Calculated properties

N2TiZr [No. 123] / r²SCAN / calculated electronic band gap 0.00 eV
Pd [Fm-3m], +2% biaxial strain in the (001) plane, other dimensions held / PBEsol / calculated electronic band gap 0.00 eV; vs measured: unstrained Pd (Fm-3m): band gap 0 eV (a metal, no gap)